Within r2SCAN meta-GGA, MgZrRu2 (space group #225) is found to have a density of 8.24 g/cm^3, a cohesive energy per atom of 5.32 eV/atom and a density of states at the Fermi energy of 0.844 per eV per atom.